First-principles data

When As on N's site next to Ca on Ga's site in wurtzite GaN (P63mc) (charge 0, spin 1/2, about C3v symmetry, nucleus: Ga with 3 N at 1.91 to 1.95 Å and 1 As at 2.28 Å, 2.28 Å from the atom with the most spin, mean of 3 alike) is calculated with DD-PBE0 on HSE06 geometries, the ⁶⁹Ga quadrupolar coupling constant CQ is 19.6 MHz and the N↑ − N↓ in the atom's Voronoi cell is 0.009 electrons.